Calculated properties

Q: What does r2SCAN+Gutzwiller give for TiC$_6$ (#166)?
A: The mass enhancement in the Gutzwiller approximation is 1.13.

Task: estimate the r2SCAN+Gutzwiller result for Ni$_2$Pd$_3$ (#139).
Answer: mass enhancement in the Gutzwiller approximation 1.39 and RMS local magnetic moment along one axis on the most magnetic site (Gutzwiller approximation) 1.21 μ_B

Q: What does r2SCAN+Gutzwiller give for Hf$_3$V$_8$Cr (#115)?
A: The mass enhancement in the Gutzwiller approximation is 1.09 and the RMS local magnetic moment along one axis on the most magnetic site (Gutzwiller approximation) is 2.02 μ_B.